DFT results

- diamond cubic elemental silicon, oxygen-tellurium pair (O_i–Te_Si), charge +2, C1 but nearly Cs symmetry, local vibrational mode: the 2nd highest of 2, mostly of atoms other than the defect's O: HSE06 at r2SCAN's lattice vibrational wavenumber in the harmonic approximation using a cell with 64 sites and a single k point 649 1/cm
- dried amorphous SiO2, with strained, exposed Si and 1.4 free OH per nm², band of the O-H stretch of OH bonded to Si (2 modes per cell), 1.5 nm² cell: r2SCAN+rVV10 (remark: such values missed their lab check in r2SCAN+rVV10; one small patch, and a learned potential made the glass) intensity-weighted ⟨ν̃_harm⟩ 3847 1/cm, band position with Morse anharmonic correction 3661 1/cm, harmonic frequency with H replaced by D 2801 1/cm